Computed values

Compound, System, Functional, Remark, Result
gaseous APTES, name: (3-aminopropyl)triethoxysilane, G0W0@ωB97X-D3(BJ)//ωB97X-D3(BJ), not checked against measurements, "binding energy of occupied level 23, counted from the highest, with levels of like energy grouped 20.6 eV; binding energy of occupied level 24, counted from the highest, with levels of like energy grouped 21.6 eV; binding energy of occupied level 25, counted from the highest, with levels of like energy grouped 24.1 eV; binding energy of occupied level 26, counted from the highest, with levels of like energy grouped 27.4 eV; binding energy of occupied level 27, counted from the highest, with levels of like energy grouped 30.8 eV; binding energy of occupied level 28, counted from the highest, with levels of like energy grouped 31.6 eV"
gaseous PhCF3, name: trifluoromethylbenzene, G0W0@ωB97X-D3(BJ)//ωB97X-D3(BJ), not checked against measurements, "binding energy of occupied level 23, counted from the highest, with levels of like energy grouped 37.8 eV; binding energy of occupied level 24, counted from the highest, with levels of like energy grouped 40.5 eV"